DFT results

Task: estimate the DFT (PBEsol) result for WSi3O8 (Immm).
Answer: E_form -2.41 eV per atom

Task: estimate the MACE-MPA-0 (machine-learned potential) result for SnAu₂Ba₂As (P-6m2).
Answer: E_form -0.80 eV per atom

Q: What does SG4 give for Al₃ZnY₄ (P4/mmm)?
A: The E_form is -0.42 eV per atom.

Q: What does MACE-MPA-0 (machine-learned potential) give for NiLaBN (P4/nmm)?
A: The E_form is -1.00 eV per atom.

Task: estimate the PET-OMat-S (machine-learned potential) result for ZnLa₂Ca (Immm).
Answer: E_form -0.10 eV per atom

Q: What does MACE-MPA-0 (machine-learned potential) give for Cr₆Ta₇ (R-3m)?
A: The E_form is -0.03 eV per atom.

Q: What does PET-OMat-S (machine-learned potential) give for SnZrTe₁₀ (Amm2) (remark: doubtful: it includes the strain energy of another functional's geometry)?
A: The E_form is -0.21 eV per atom.

Q: What does hybrid DFT (HSE06) give for Ir₆NbTi₅ (Immm) (remark: doubtful: it includes the strain energy of another functional's geometry)?
A: The E_form is -1.02 eV per atom.

Q: What does hybrid DFT (HSE06) give for SnTi₂In₃O₆ (C2/m) (remark: doubtful: the cell isn't fully relaxed)?
A: The E_form is -1.47 eV per atom.

Task: estimate the r2SCAN+rVV10 result for MoCoGa (I4mm) (remark: doubtful: it includes the strain energy of another functional's geometry).
Answer: E_form -0.08 eV per atom

Q: What does r2SCAN+D3(BJ) give for GaAlS₃ (Cc) (remark: doubtful: it includes the strain energy of another functional's geometry)?
A: The E_form is -1.06 eV per atom.

Q: What does PET-MAD-S 1.6 (machine-learned potential) give for PdZr₂S₆ (P-1) (remark: doubtful: it relaxed to a cell whose proportions differ from the given one's by over 8%)?
A: The E_form is -1.25 eV per atom.

Task: estimate the DFT (PBEsol) result for GaKSe₂ (C2/c).
Answer: E_form -0.91 eV per atom

Q: What does r2SCAN-L give for ZnSc₂ (Pnma) (remark: doubtful: it includes the strain energy of another functional's geometry)?
A: The E_form is -0.28 eV per atom.

Q: What does SevenNet-0 (machine-learned potential) give for hexagonal yttrium indium oxide (P6₃cm)?
A: The E_form is -2.61 eV per atom.

Task: estimate the BLYP result for Ir₃RuLa₂ (P6₃/mmc) (remark: doubtful: it includes the strain energy of another functional's geometry).
Answer: E_form -0.61 eV per atom

Task: estimate the PET-OMat-S (machine-learned potential) result for Zn₆Pt₃Sr₂ (P-62m).
Answer: E_form -0.52 eV per atom

Q: What does SevenNet-l3i5 (machine-learned potential) give for NiCo₂Hf₃Si₃ (P3m1)?
A: The E_form is -0.51 eV per atom.

Q: What does DFT (r2SCAN) give for Cr₁₆V₃Ti₅ (P-43m) (remark: doubtful: the reference from which the result counts may be unsound)?
A: The E_form is 0.12 eV per atom.

Q: What does MACE-MPA-0 (machine-learned potential) give for Y4CSeS2 (P2/m)?
A: The E_form is -1.62 eV per atom.

Task: estimate the PET-OMat-S (machine-learned potential) result for Ga₂Al₄Ti₉ (Cm).
Answer: E_form -0.32 eV per atom

Task: estimate the hybrid DFT (HSE06) result for CuZr₈ (I4/mmm) (remark: doubtful: it includes the strain energy of another functional's geometry).
Answer: E_form 0.11 eV per atom

Q: What does optB86b-vdW give for PdIr₄Sc₅ (P4/mmm) (remark: doubtful: it includes the strain energy of another functional's geometry)?
A: The E_form is -1.05 eV per atom.

Task: estimate the DFT (r2SCAN) result for NiCuSn6 (R-3).
Answer: E_form 0.10 eV per atom